N_O with added H near the a-SiO2/a-InGaZnO4 interface, distance from interface 1 into the amorphous InGaZnO4: 6.5 Å by HSE06 (remark: one site in one model; the passivant doesn't stay bonded at the defect) => net spin moment (charge state +5) 1 μB, largest Hirshfeld spin of one atom, on N (charge state +5) 0.56 μB
β-Si3N4(0001) surface with 6.0 NH2 groups and 6.0 NH groups per nm², etch step (*N)2SiF2 + PF5(g) → (*N)SiF3 + *N(PF4) (PF5 breaking the Si-N back bond; once the site has reacted with 1 HF; the site also has a dative bond to *NH2), supercell cross-section 1.50 nm² by rev-vdW-DF2//r2SCAN+rVV10 (remark: not checked against measurements) => adsorption energy before reaction (negative if bound) -0.15 eV, reaction energy (from the separated reactants to the product) 0.58 eV
bare (010) surface of NiSi (space group Pnma, b < a and b < c), surface Ni atom (bonded to 5 Si, and to I of the adsorbate; 0.3 Å above the adsorbate-free surface's top heavy atom) beside intact adsorbed HI, adsorbed at an areal density of 0.89/nm² by r2SCAN ΔSCF on r2SCAN+rVV10 geometries (remark: its lab check passed, but had no case like this; the thin slab distorts; the surface is metastable, as it has a lower form; its calibration, in a metal, may not carry over; at best metastable, as a reacted form is lower) => core-level Ni 2p3/2 binding energy (from the Fermi level, calibrated to one measured line) 852.75 eV
Ti5Si3 (P63/mcm), Ge migration by the interstitial mechanism by r²SCAN => magnetic moment of Ge (at the transition state) 0 μB, relaxation volume (at the transition state) 19.0 Å³, shortest Ge-Ti distance (at the transition state) 2.33 Å, shortest Ge-Si distance (at the transition state) 2.94 Å
HfZrO4 (Pc), Mg on Hf's site next to Ta on Hf's site, an ordered alloy, in its lowest form at each charge by r²SCAN (remark: the supercell may bias an open shell's anisotropy; not checked against measurements) => slope of the formation energy with tensile biaxial strain in the (001) plane (charge 0) 78 meV/%, slope of the formation energy with tensile strain under uniaxial stress along [100] (charge 0) 23 meV/%
amorphous InGaO_x (In/Ga = 1/2), In atom (bonded to 5 O; 3.08 Å from the defect) at an O vacancy holding one H (charge -1; as H on metal; the missing O was bonded to 3 Ga; nearest metals Ga at 1.6 Å, Ga at 2.1 Å, Ga at 2.9 Å, In at 3.1 Å and In at 3.4 Å) by HSE06 on r2SCAN geometries (remark: such values missed their lab check, which had only other elements; a learned potential made the glass; metals trap two of the electrons, and in HSE06 such forms are almost never as stable as charge +1; includes a lasting rearrangement of the glass) => quadrupole coupling C_Q of ¹¹⁵In 198 MHz
gas-phase silylation Ni(tmeda)Cl2 + SiH2Cl2 → Ni(SiHCl2)(tmeda)Cl + HCl, tmeda: tetramethylethylenediamine by PW6B95-D3(BJ)//ωB97X-D3(BJ) (ωB97X-V for some structures) (remark: not checked against measurements) => activation enthalpy at 298 K (from separated reactants, triplet path) 118.0 kJ/mol
low quartz (SiO2), Hf substituting for Si adjacent to a Li interstitial defect, charge 0, spin 1/2, about C2 symmetry, nucleus: O with 1 Si at 1.60 Å and 1 Hf at 1.94 Å, 1.94 Å from the atom with the most spin, mean of 2 alike by DD-PBE0 on HSE06 geometries (remark: this charge is never the stable one) => isotropic ¹⁷O hyperfine coupling a -2.63 MHz, axial ¹⁷O hyperfine coupling b (A∥ = a + 2b) -1.08 MHz, quadrupole coupling eQVzz/h of ¹⁷O -2.75 MHz, net spin on the atom (in its Voronoi cell) 0.040 electrons
YF3(010) with one added YF3 unit, reaction Y* + F* + Hacac(g) → Y(acac)* + HF(g) at the added Y atom (originally bonded to 6 F), 1.66 nm² cell by ωB97M-V//r2SCAN+rVV10 (remark: not checked against measurements) => reaction energy of the ligand's uptake -0.55 eV
amorphous InGaO_x (In/Ga = 1/5), O atom (bonded to 3 Ga; 2.69 Å from the defect) at interstitial H (charge -1; as H on metal; nearest metals Ga at 1.6 Å, Ga at 2.3 Å, Ga at 2.4 Å, Ga at 2.9 Å and In at 3.2 Å) by r²SCAN (remark: not checked against measurements; a learned potential made the glass; usually not the lowest form at this charge; without the cell's charged background, about 0.2 eV higher per unit of positive charge; with the core hole its sign may differ) => initial-state O 1s binding-energy shift (relative to its element's mean in the defect-free film) 0.31 eV, initial-state O 1s binding-energy shift (relative to the same atom without the defect) -0.04 eV
hydroxyl-terminated α-Al2O3(0001) at a bridging OH coverage of 15.3 nm⁻², V atom (in Cl2OV; bonded to O and 2 Cl, and to 3 O of the surface) of the adsorbed product of the step O-H* + VOCl3 → O-VOCl2* + HCl, adsorbed at an areal density of 0.73/nm² by r2SCAN ΔSCF on r2SCAN+rVV10 geometries (remark: its lab check passed, but had no case like this; its calibration, in a metal, may not carry over; the product may have lower forms; less sure, as electrons probably drifted into a level that the hole pulls down; less sure for a transition metal in a compound) => core-level V 2p3/2 binding energy (from the vacuum level of the adsorbate-free surface, calibrated to one measured line) 521.12 eV
gaseous Ge(CH2tBu)Cl3, name: trichloro(neopentyl)germane by G0W0@ωB97X-D3(BJ)//ωB97X-D3(BJ) => binding energy of occupied level 13 (counted from the highest, with levels of like energy grouped) 16.1 eV, binding energy of occupied level 14 (counted from the highest, with levels of like energy grouped) 17.6 eV, binding energy of occupied level 15 (counted from the highest, with levels of like energy grouped) 18.6 eV
InF3 (01-12), reaction In(CF3COO)* + 2 F* → In vacancy + InF2(CF3COO)(g) at a top In atom (originally bonded to 6 F), 1.17 nm^2 surface supercell by r2SCAN+rVV10 (remark: not checked against measurements) => desorption energy of the etch product 5.20 eV
C_ad on the (0001) face of Ti, 1.9 C atoms per nm², energetically preferred site by rev-vdW-DF2 (remark: magnetic, but relaxed without spin) => height of C above the clean surface's top atoms 0.31 Å, distance from C to the nearest Ti 1.99 Å, Bader charge of C -1.79 e
amorphous GaZnO_x (Ga/Zn = 5/1), O atom (bonded to 3 Ga; 2.84 Å from the defect) at two interstitial H from a split H2 (charge 0; as one H on metal and a hydroxyl; the metals nearest to either H are Ga at 1.6 Å, Ga at 2.4 Å, Ga at 2.5 Å, Zn at 2.8 Å and Ga at 3.0 Å) by LAK on r2SCAN geometries (remark: such values missed their lab check; a learned potential made the glass) => quadrupole coupling C_Q of ¹⁷O 2.89 MHz
the gas-phase dissociation ScEt2(OH)⁺ → ScEt(OH) + C2H5⁺ by ωB97M-V//ωB97X-D3(BJ) (remark: not checked against measurements) => dissociation energy at 0 K 3.52 eV
monoclinic ZrO2 (P21/c), Cl on O's site next to Ta on Zr's site, charge -1, spin 1/2, on the O site with 3 Zr at a mean 2.09 Å, about C1 symmetry, nucleus: Cl with 1 Ta at 2.39 Å, 2 Zr at 2.45 to 2.60 Å and 3 O at 2.62 to 2.73 Å, part of the defect, 2.39 Å from the atom with the most spin by DD-PBE0 on HSE06 geometries (remark: this charge is never the stable one) => net spin on the atom (in its Voronoi cell) 0.028 electrons
HfHCl2(ads) on HfN(100) with Hf/N termination by rev-vdW-DF2 => net Bader charge on the adsorbate -0.56 e, work function change on adsorption (one adsorbate per 1.03 nm²) 0.42 eV, highest harmonic wavenumber of the adsorbate 1383 cm-1
amorphous Al3O3N, reaction Al-O + NH3 → Al-NH2 + H-O of one molecule with one Al-O bond, at one 1.86 Å bond picked as typical, with the attacked Al bonded to 5 O and 1 N, and the leaving O to 3 Al at angles of 129° and 140° to the bond by rev-vdW-DF2 on r2SCAN+rVV10 geometries (remark: barely checked against measurements; a learned potential made the glass; other bonds change too; probably about 0.2 eV too low, to judge by coupled cluster on molecules; the search is unsure in glasses with a metal) => activation barrier (from the molecule's lowest state beside the bond) 1.47 eV
tungsten substituting for nickel at the coincidence interface of NiAl(110) with body-centered cubic tantalum (110), interfacial solute density of one atom per 0.70 nm², 2:3 surface cells in coincidence at 0°, tantalum layer strained by 0.1% and 0.1% by RPBE (remark: the same calculation in r2SCAN missed its lab check; an idealized interface, with no sites tried inside the Ta; the conductor would break within itself first) => Rice-Wang change in the work of separation per solute atom (negative if embrittling) (solute on the NiAl fracture surface) 0.76 eV
cubic RuTi (Pm-3m), vacancy-assisted Na migration, Ru-site species + V_Ru pair, chemical-potential range cut off by elemental precipitation or spontaneous vacancies, stability against other compounds not imposed by PBEsol on r2SCAN geometries (remark: the same calculation in r2SCAN missed its lab check; an upper bound; diffusion in real samples may be far faster) => activation energy of diffusion with equilibrium vacancies (Ru-rich) 6.64 eV, activation energy of diffusion with equilibrium vacancies (Ti-rich) 5.13 eV
bare AlN (10-10) substrate, surface Al atom (bonded to H and 3 N; 0.1 Å above the adsorbate-free surface's top heavy atom) beside reacted GeH4 (split into GeH3 (on N) and H (on Al)), adsorbed at an areal density of 1.08/nm² by HSE06 ΔSCF on r2SCAN+rVV10 geometries (remark: its lab check passed, but had no case like this; other products may be lower) => core-level Al 2p3/2 binding-energy shift (relative to the substrate's own line) 0.43 eV
a regular Hf-O bond near the interface of HfO2 on GaAs(110), 1.8 Å into the amorphous HfO2 from interface 1, the upper (110) face of GaAs against HfO2, total charge 0, reaction: Hf-O + H2 → Hf-H + H-O by r²SCAN (remark: one path at one site in one model; the reactants have a lower arrangement; the products have a lower arrangement; only H's modes are counted; not checked against measurements) => zero-point correction to the forward barrier (with hydrogen) -0.094 eV, zero-point correction to the forward barrier (with deuterium) -0.066 eV, zero-point correction to the reverse barrier (with hydrogen) -0.146 eV, zero-point correction to the reverse barrier (with deuterium) -0.103 eV, zero-point correction to the reaction energy (with hydrogen) 0.052 eV, zero-point correction to the reaction energy (with deuterium) 0.037 eV
loss of one H atom from adsorbed HCOOH to the Mo(110) surface, leaving HCOO* and H*, at an iodine precoverage of 5.3 atoms per nm², cell cross-section 1.12 nm^2 by r2SCAN+rVV10//rev-vdW-DF2 (remark: the same calculation in rev-vdW-DF2 missed its lab check on clean surfaces' barriers; the layer rearranges into a higher form than its reference, and a lower one may exist; any barrier to entering the layer is left out) => energy of the transition state relative to the gas-phase reactant -0.70 eV